Simulation summary

Task: estimate the DFT-r2SCAN result for Au6InSn [No. 187].
Answer: density of states N(E) averaged over approximately EF ± 0.2 eV 0.309 states/eV per atom

Task: estimate the DFT-HSE06 result for Pd2CuAl3 [No. 164].
Answer: E_f -0.80 eV atom⁻¹